Computed values

Within harmonic free energies on RPBE//rev-vdW-DF2, an adlayer of atomic Cl on Mo/Si-terminated tetragonal MoSi2(110) (1.25 nm² cell) (remark: not checked against measurements; rough, and ignores reactions) is found to have an equilibrium coverage (200 °C, under 10 Pa of Cl2) of 8.8 per nm², an equilibrium coverage (300 °C, under 10 Pa of Cl2) of 5.6 per nm² and an equilibrium coverage (400 °C, under 10 Pa of Cl2) of 5.6 per nm².
Within harmonic free energies on RPBE//rev-vdW-DF2, Cl/Pt(111) adlayer system with atomic Cl (in-plane cell area 1.29 nm²) (remark: rough, and ignores reactions) is found to have an equilibrium coverage (200 °C, under 10 Pa of Cl2) of 6.2 per nm², an equilibrium coverage (300 °C, under 10 Pa of Cl2) of 6.2 per nm² and an equilibrium coverage (400 °C, under 10 Pa of Cl2) of 4.7 per nm².
Within harmonic free energies on rev-vdW-DF2, H adlayer on the mixed Co/Si-terminated CoSi₂(110) surface (in-plane cell area 1.21 nm²) (remark: not checked against measurements; rough, and ignores reactions) is found to have an equilibrium coverage (200 °C, under 10 Pa of H2) of 0.0 per nm², an equilibrium coverage (300 °C, under 10 Pa of H2) of 0.0 per nm² and an equilibrium coverage (400 °C, under 10 Pa of H2) of 0.0 per nm².
NH₃ adlayer on the Ru(101̄1) surface (in-plane cell area 0.93 nm²) was studied in harmonic free energies on optB88-vdW//rev-vdW-DF2 (remark: rough, and ignores reactions), where its equilibrium coverage (200 °C, under 10 Pa of NH3) equals 1.1 per nm², its equilibrium coverage (300 °C, under 10 Pa of NH3) equals 0.0 per nm² and its equilibrium coverage (400 °C, under 10 Pa of NH3) equals 0.0 per nm².
Within harmonic free energies on optB88-vdW//rev-vdW-DF2, the NH₃ adlayer on the Si-terminated ZrSi₂(021) surface (c < a < b) (in-plane cell area 0.92 nm²) (remark: not checked against measurements; rough, and ignores reactions) is found to have an equilibrium coverage (200 °C, under 10 Pa of NH3) of 0.0 per nm², an equilibrium coverage (300 °C, under 10 Pa of NH3) of 0.0 per nm² and an equilibrium coverage (400 °C, under 10 Pa of NH3) of 0.0 per nm².
Within harmonic free energies on rev-vdW-DF2, an adlayer of atomic Br on Si-terminated Mo5Si3(110) (1.01 nm² cell) (remark: not checked against measurements; rough, and ignores reactions) is found to have an equilibrium coverage (200 °C, under 10 Pa of Br2) of 8.0 per nm², an equilibrium coverage (300 °C, under 10 Pa of Br2) of 7.0 per nm² and an equilibrium coverage (400 °C, under 10 Pa of Br2) of 7.0 per nm².
Within harmonic free energies on RPBE//rev-vdW-DF2, an adlayer of CO on Sc/Si-terminated ScSi(010) (axes c < a < b) (1.16 nm² cell) (remark: not checked against measurements; rough, and ignores reactions) is found to have an equilibrium coverage (200 °C, under 10 Pa of CO) of 0.0 per nm², an equilibrium coverage (300 °C, under 10 Pa of CO) of 0.0 per nm² and an equilibrium coverage (400 °C, under 10 Pa of CO) of 0.0 per nm².